[r2SCAN meta-GGA] LaCoSb2 (P4/nmm, #129): max. atomic moment = 1.46 μ_B, magnetization = 0.00 T, modulus of the electron spin polarization P(E_F) = 0.00 %, lowest energy among non-FM spin configurations, referenced to FM = -23 meV per magnetic atom
[r2SCAN meta-GGA] CsZr2Nb14V9Cr12Si6Te2 (P-6m2, #187): cell volume per atom = 16.4 Å³/atom
[r2SCAN+rVV10] Bi3B4Br5 (R3), (11-20) surface (remark: perhaps lowered by a distortion): E_surf = 0.21 J m⁻²
[r2SCAN+rVV10] Be3WN4 (P63mc): D_calc = 6.25 g cm⁻³, E_compound − E_competing phases = -4 meV/atom, atomisation energy per atom = 5.92 eV atom⁻¹